HoAgTe₂ (space group I4₁/amd) by PBEsol -> cell volume per atom 28 Å3/atom
iron monosilicide (space group P2₁3), at the lattice parameters of RuSi by LDA -> density of states within about 0.2 eV of the Fermi energy 1.090 states/eV per atom, spin polarisation in the vicinity of the Fermi level -45.00 %, maximum site-projected spin moment 0.984 μB